Compound; Case; Theory; Remark; Result
trivalent silicon defect bonded to three carbon atoms near the interface of SiO2 on the polar faces of 4H-SiC; 0.8 Å into the 4H-SiC from interface 1, the Si face, (0001), of 4H-SiC against SiO2, total charge 0, reaction: Si• + HCl → Si-Cl + H; r2SCAN+rVV10; "one path at one site in one model; the released atom ends up bonded, not free; the reactants have a lower arrangement; not checked against measurements"; energy of the initial state with respect to the neutral dangling bond plus free HCl 0.27 eV
Si DB (back bonds: 2 Ge, 1 O) near the HfO2/SiO2/Si0.75Ge0.25(001) interface (Si0.75Ge0.25 pseudomorphic to Si); 0.4 Å into the Si0.75Ge0.25 from interface 4, the lower (001) face of Si0.75Ge0.25 against SiO2, total charge 0, reaction: Si• + HCl → Si-Cl + H; LC-ωPBE; "one path at one site in one model; the released atom ends up bonded, not free; not checked against measurements"; "energy of the initial state with respect to the neutral dangling bond plus free HCl -0.28 eV; energy of the transition state with respect to the neutral dangling bond plus free HCl 0.87 eV; ΔE(∞), reactants and products each at infinite separation 0.07 eV"
Si3≡Si• dangling bond near the HfO2/Si(001) interface; 0.7 Å into the Si from interface 2, the lower (001) face of Si against HfO2, total charge 0, reaction: Si• + HCl → Si-Cl + H; HISS; "one path at one site in one model; the bonds that change differ from those named; the released atom ends up bonded, not free; an end point may not be fully relaxed; not checked against measurements"; "energy of the initial state with respect to the neutral dangling bond plus free HCl 0.45 eV; energy of the transition state with respect to the neutral dangling bond plus free HCl 0.64 eV; ΔE(∞), reactants and products each at infinite separation 0.25 eV"
a Ga dangling bond (backed by three N) near the interface of Al2O3 on Al0.25Ga0.75N(0001); 0.9 Å into the Al0.25Ga0.75N from interface 1, the Ga face, (0001), of Al0.25Ga0.75N against Al2O3, total charge 0, reaction: Ga• + HCl → Ga-Cl + H; HISS; "one path at one site in one model; not checked against measurements"; "energy of the initial state with respect to the neutral dangling bond plus free HCl 2.24 eV; energy of the transition state with respect to the neutral dangling bond plus free HCl 2.30 eV; formation energy of the final state from the neutral dangling bond and gas-phase HCl 1.68 eV; ΔE(∞), reactants and products each at infinite separation 1.41 eV"
threefold-coordinated Ga atom with one dangling bond and three N neighbours, near the interface between SiO2 and the polar faces of GaN; 0.7 Å into the GaN from interface 1, the Ga face, (0001), of GaN against SiO2, total charge 0, reaction: among the atoms of Ga• + HCl, a step that breaks O-H and forms Ga-Cl; HSE06 hybrid DFT; "one path at one site in one model; an end point may not be fully relaxed; not checked against measurements"; "energy of the initial state with respect to the neutral dangling bond plus free HCl -0.14 eV; ΔE(∞), reactants and products each at infinite separation 0.80 eV"
threefold-coordinated Ga atom with one dangling bond and three N neighbours, near the interface between SiO2 and the polar faces of Al0.25Ga0.75N; 0.6 Å into the Al0.25Ga0.75N from interface 1, the metal face, (0001), of Al0.25Ga0.75N against SiO2, total charge 0, reaction: Ga• + HCl → Ga-Cl + H; HISS; "one path at one site in one model; the released atom ends up bonded, not free; an end point may not be fully relaxed; may include a change elsewhere in the stack; the path dips below its start; not checked against measurements"; energy of the initial state with respect to the neutral dangling bond plus free HCl 0.54 eV
SiO2 on strained Si0.75Ge0.25(001), lattice-matched in-plane to Si; Si dangling bond (backed by two Si and one Ge, a model of the Pb1 centre) near the interface, 1.0 Å into the Si0.75Ge0.25 from interface 1, total charge 0, reaction: Si• + HCl → Si-Cl + H; HISS; "one path at one site in one model; not checked against measurements"; "energy of the initial state with respect to the neutral dangling bond plus free HCl 0.17 eV; formation energy of the final state from the neutral dangling bond and gas-phase HCl 1.41 eV; ΔE(∞), reactants and products each at infinite separation 1.39 eV"
an As dangling bond (backed by one As, one Ga and one In) near the interface of Al2O3 on As-terminated In0.5Ga0.5As(001); 1.4 Å into the In0.5Ga0.5As from interface 2, the lower As-terminated (001) face of In0.5Ga0.5As against Al2O3, total charge 0, reaction: among the atoms of As• + HCl, a step that breaks As-H and forms As-H; r2SCAN+rVV10; "one path at one site in one model; not checked against measurements"; "energy of the initial state with respect to the neutral dangling bond plus free HCl -1.17 eV; formation energy of the final state from the neutral dangling bond and gas-phase HCl -1.29 eV; ΔE(∞), reactants and products each at infinite separation 1.60 eV"
silicon dangling bond with two Si neighbors and one O neighbor, near the interface of a HfO2/SiO2 bilayer on Si(001); 0.6 Å into the Si from interface 1, the upper (001) face of Si against SiO2, total charge 0, reaction: Si• + HCl → Si-Cl + H; HSE06 hybrid DFT; "one path at one site in one model; the released atom ends up bonded, not free; not checked against measurements"; "energy of the initial state with respect to the neutral dangling bond plus free HCl 0.79 eV; energy of the transition state with respect to the neutral dangling bond plus free HCl 1.32 eV; ΔE(∞), reactants and products each at infinite separation 0.74 eV"
interfacial Si dangling bond (O₂Si back-bonds) at the Si(110)/SiO2 interface; 1.4 Å into the amorphous SiO2 from interface 1, total charge 0, reaction: Si• + HCl → Si-Cl + H; r2SCAN meta-GGA; "one path at one site in one model; not checked against measurements"; "energy of the initial state with respect to the neutral dangling bond plus free HCl 0.39 eV; energy of the transition state with respect to the neutral dangling bond plus free HCl 0.99 eV; formation energy of the final state from the neutral dangling bond and gas-phase HCl 0.36 eV; ΔE(∞), reactants and products each at infinite separation 0.39 eV"